First-principles data

Task: estimate the r2SCAN+rVV10 result for the (11-20) facet of ordered CdTe₀.₈S₀.₂ (R3m).
Answer: ionization potential 5.6 eV

Q: What does r2SCAN give for the (100) facet of B4 O9 Sm2 (P-1)?
A: The surface energy γ is 0.9 J/m^2.

Q: What does r2SCAN give for GaAl3N4 (P-43m)?
A: The cell volume per atom is 11 Å³ per atom.

Task: estimate the r2SCAN+U result for Bi1 Cu2 O4 (Imma).
Answer: rigidity modulus 39 GPa and tensile modulus 105 GPa

Task: estimate the Boltzmann equation in r2SCAN+rVV10 result for As2 Ga1 Ge1 Na1 Si2 (R3m) (temperature: 300).
Answer: lattice thermal conductivity (κxx + κyy + κzz)/3 at 300 K (r2SCAN, BTE) 8.26 W/m-K, lowest directional κL at 300 K (r2SCAN+vdW) 1.81 W/m-K, κ_lat anisotropy (most conductive over least conductive direction) at T = 300 K in r2SCAN with a dispersion correction 6.3, mean relative phonon linewidth at 300 K (dispersion-corrected r2SCAN) 0.9 % and fraction of the phonon thermal conductivity carried by interband tunneling at 300 K (r2SCAN BTE) 1.02 %

Task: estimate the rev-vdW-DF2 result for ordered Na₁.₅Li₁.₅SbF₆ (Ia-3d).
Answer: ρ_calc 3.40 g/cc and ΔE vs. competing phases 55 meV atom⁻¹

Q: What does r2SCAN+D4 give for Cd1 I2 Te2 Zr1 (P-3m1)?
A: The formation energy is -0.9 eV/atom.

Q: What does PBE0 give for Ca4HfTi3Si4O20 (P-1)?
A: The computed energy gap is 5.5 eV.